At the HSE12 level, V4SnC2Se (P-6m2) shows a density of states within about 0.4 eV of the Fermi level of 0.229 states/eV per atom.

According to r2SCAN+D3(BJ), a sheet of PtS₂ (R3̄m, no. 166) (2 monolayers) has an ionization energy of 6.19 eV.

According to DFT-LDA, a P atom occupying an O lattice site (P_O) (site 2 of 3) in huntite (CaMg₃C₄O₁₂) (sublattice concentration 1/24) (remark: doubtful) has a calculated widest gap near the Fermi level of 1.856 eV.

At the PBEsol+DMFT level, ScNbFeGe₂ (C2/m, no. 12) shows a largest lasting moment of a d shell in the paramagnet of 0.402 μB, a largest instantaneous moment of a d shell of 1.796 μB and a mass enhancement of the quasiparticles of 1.262.

At the r2SCAN meta-GGA level, neutral La on the Pd site (La_Pd) in La₂Pd₂In (P4/mbm, no. 127) (30-atom supercell) shows a density of states within about 0.4 eV of the Fermi level of 0.674 states/eV per atom.

At the DFT (PBEsol) level, neutral Ni on the Fe site (Ni_Fe) (site 1 of 2) in Fe₃PtNi₁₂ (Pmmm, no. 47) (32-atom supercell) shows a mean outward shift of the defect site's first shell of neighbours of 0.000 Å and a largest shift of a host atom of 0.019 Å.

At the MACE-MPA-0 (machine-learned potential) level, a neutral C vacancy (V_C) (next to 3 Nb and 3 Y) in Y₂Nb₂C₃ (P1̄, no. 2) (35-atom supercell, referenced to the pure elements) shows a formation energy of 1.74 eV.

According to DFT-LDA, the (100) surface of UMn4P2 (P42/mnm) (3.5 Å film) (remark: doubtful) has a calculated band gap of 0.00 eV.

At the HSE06 hybrid DFT level, the MgCdZnTe₃ (010) surface (Imm2, no. 44) (film thickness 8.9 Å) shows an ionization energy of 5.95 eV.

According to DFT (PBEsol), the SrCaZnAs₂ (110) surface (Cmc2₁, no. 36) (film thickness 8.2 Å) has a calculated band gap of 0.98 eV.

According to optB88-vdW, a neutral Ir vacancy (V_Ir) (next to 4 Ir and 8 Rh) in Ir₃Rh₂ (I4/mmm, no. 139) (25-atom cell, Rh-rich growth conditions) (remark: doubtful: it includes the strain energy of another functional's geometry) has a formation energy of 1.30 eV.

At the HSE06 hybrid DFT level, Fe₂Mo (P6₃/mmc, no. 194) shows a net magnetic moment of 1.91 μB/atom.

According to HSE03, a (10-10) film of Rb₂LiCrI₆ (with a thickness of about 14 Å, orientation given in the ordered crystal's own axes) has a calculated band gap of 1.86 eV.

At the HSE06 hybrid DFT level, the (100) surface of CaLa4N4 (I4/m) (8.2 Å film) shows a density of states within about 0.2 eV of the Fermi level of 0.288 states/eV per atom.

According to DFT-LDA, a sheet of SnSe₅ (C2/m, no. 12) (4 monolayers) has an ionization energy of 5.95 eV.

According to PBEsol+D3, the Zn₅S₄Te (100) surface (I4̄, no. 82) (film thickness 8.7 Å) has an ionization energy of 5.32 eV.

According to HSE06 hybrid DFT, the LaInO₃ (010) surface (P2₁/m, no. 11) (film thickness 6.1 Å) has a mean distance to the nearest neighbour of 2.110 Å, a distance between the film's outermost nuclei of 4.427 Å and a shortest distance between two atoms of 2.017 Å.

At the r2SCAN meta-GGA level, the RhPt₂Al₄ (0001) surface (R3̄m, no. 166) (film thickness 13.7 Å) shows a density of states within about 0.2 eV of the Fermi level of 0.122 states/eV per atom.

According to LAK, a Pb atom occupying an In lattice site (Pb_In) in AgInSe₂ (R3̄m, no. 166) (sublattice concentration 1/7) has a density of states within about 0.4 eV of the Fermi level of 0.374 states/eV per atom.

According to HSE06 hybrid DFT, the RhTeS₂ (101̄0) surface (R3̄m, no. 166) (film thickness 10.2 Å) has a calculated band gap of 0.00 eV.

According to r2SCAN meta-GGA, the CaH₂PbO₂Br₂ (010) surface (Cm, no. 8) (film thickness 9.7 Å) has a surface energy of 0.45 J/m2.

At the r2SCAN meta-GGA level, the (110) surface of RbAuC2 (P4/mmm) (9.5 Å film) shows a surface energy of 0.16 J/m2.

At the r2SCAN meta-GGA level, a Pb atom occupying an Al lattice site (Pb_Al) in ScInAl₂N₄ (C2/m, no. 12) (sublattice concentration 1/8) shows a calculated widest gap near the Fermi level of 1.625 eV and a calculated gap between filled and empty levels of 0.076 eV.

At the HLE17 level, the Mo₃CrC₄ (100) surface (Imm2, no. 44) (film thickness 5.7 Å) shows a density of states within about 0.2 eV of the Fermi level of 0.542 states/eV per atom.

At the r2SCAN meta-GGA level, a Cu atom occupying a Zn lattice site (Cu_Zn) in Mg₆IrZn (I4/mmm, no. 139) (sublattice concentration 1/9) shows a substitution energy of -0.03 eV.

According to rev-vdW-DF2, the monoclinic double perovskite Sr₂ScNbO₆ (010) surface (film thickness 8.5 Å) has an electron affinity of 3.26 eV.

At the HSE06 hybrid DFT level, Nb₂Mo₂O₉N (P1, no. 1) (short dopant–dopant distance) (remark: doubtful: it includes the strain energy of another functional's geometry) shows an interaction energy of the pair (negative for attraction) of -0.770 eV.

At the HSEsol level, Mg₂HgZnS₄ (P3m1, no. 156) shows a calculated band gap of 2.03 eV.

According to r2SCAN meta-GGA, a Co atom occupying a Fe lattice site (Co_Fe) in CaRuFeSi₂ (I4̄m2, no. 119) (sublattice concentration 1/5) has a substitution energy of -2.14 eV.

At the r2SCAN meta-GGA level, the Mg₂Y₆C (110) surface (C2/m, no. 12) (film thickness 11.4 Å) shows a calculated band gap of 0.00 eV.

At the r2SCAN meta-GGA level, Mg15Sb (P-6m2) shows a lattice constant a of 6.373 Å and a lattice constant c of 10.28 Å.

At the DSH level, neutral Mg on the Pb site (Mg_Pb) (next to 5 Se and 1 Te) in Mg₂Pb₂Se₃Te (P1, no. 1) (32-atom supercell) shows a calculated widest gap near the Fermi level of 1.722 eV and a calculated gap between filled and empty levels of 1.722 eV.